rock-salt AgBr in Fm-3m
functional: r²SCAN
arithmetic mean of the Voigt and Reuss shear moduli: 10.14 GPa
polycrystalline Young's modulus (Hill): 28.33 GPa
elastic stiffness c11: 66.86 GPa
elastic stiffness c12: 35.53 GPa
elastic stiffness c44: 7.52 GPa
Voigt-Reuss-Hill Poisson ratio ν_VRH: 0.397
lab value: shear modulus = 8.7 GPa (isotropic-solid value), Young's modulus = 24.7 GPa, C11 = 56.3 GPa (bromyrite, single crystal, 299 K), C12 = 33 GPa (rock-salt, single crystal, 300 K), C44 = 7.2 GPa (single crystal, 293 K, ultrasonic), Poisson's ratio = 0.401 (treated as isotropic solid)

orthorhombic Ag4 Ca1 P2 in Cmmm, No. 65, biaxially strained by -1.6% in the (001) plane
functional: r²SCAN
distance from Ag to its farthest first-shell neighbor: 2.935 Å
ε_⊥ (normal to the (001) plane): 1.638 %

hexagonal C2 N3 Nb5 in P-6m2, No. 187
functional: LAK
mean atomic volume: 11.4 Å³ per atom

orthorhombic Ag2 Al1 Na2 in Immm, No. 71
functional: HSE12s
lowest optical-branch frequency at the BZ center (negative for an imaginary mode): 58.06 cm^-1